Formula	Symmetry	Case	Theory	Result
platinum telluride (Pt$_2$Te$_3$)	R-3m	neutral V$_\text{Pt}$ center, site 6c at 0 0 0.15, Pt-rich	r²SCAN+rVV10	defect formation energy 2.18 eV
Ga$_2$GeSe	I-42d	(101) face, half a layer of Ga termination above Se, from the bulk band edges	DFT (r2SCAN)	ionization potential 4.97 eV